Simulation summary

compound & case & functional & remark & result \\
\hline
[TaF$_4$(OH)(H$_2$O)] species in an aqueous medium & octahedral, singlet & ωB97M-V/SMD//B3LYP-D4 with no outer waters & - & lowest Wiberg bond order from Ta to F 0.69; highest Wiberg bond order from Ta to F 0.71; Wiberg bond order from Ta to hydroxide 1.16; Wiberg bond order from Ta to water 0.33 \\
a-Si$_3$N$_4$ with 4.3 NH$_2$/nm² and 4.3 NH/nm² & (cyclopentadienyl)tris(dimethylamido)hafnium adsorbed on a full inhibitor layer of methanesulfonic acid (bound by MeSO3H + NH2* → CH3SO3* + NH3; 3.4 per nm²), less one molecule per cell,, 1.16 nm² cell & transition-state theory on optB88-vdW//r²SCAN+rVV10 & not checked against measurements; one patch of a glass that a learned potential made; the slab has a lower form; with estimated vibrations & Arrhenius activation energy of molecular desorption (250 °C) 1.13 eV; log10 of the rate constant of molecular desorption in s⁻¹ (150 °C) 5.7; log10 of the rate constant of molecular desorption in s⁻¹ (250 °C) 8.2; log10 of the rate constant of molecular desorption in s⁻¹ (350 °C) 10.0 \\
atomic B on the Mo(110) surface & 1.8 B atoms/nm², most stable site & rev-vdW-DF2 & - & vibrational frequency of B in the fixed host (lowest of three modes) 233 cm⁻¹; vibrational frequency of B in the fixed host (middle of three modes) 534 cm⁻¹; vibrational frequency of B in the fixed host (highest of three modes) 551 cm⁻¹ \\
gaseous BClI2⁻ & doublet, anion of: chlorodiiodoborane & ωB97X-D3(BJ) & - & Hirshfeld charge on the B atom -0.17 e; Hirshfeld charge on the Cl atom -0.24 e; Hirshfeld charge on each I atom -0.29 e; Hirshfeld spin population on the B atom 0.64; Hirshfeld spin population on the Cl atom 0.11; Hirshfeld spin population on each I atom 0.13 \\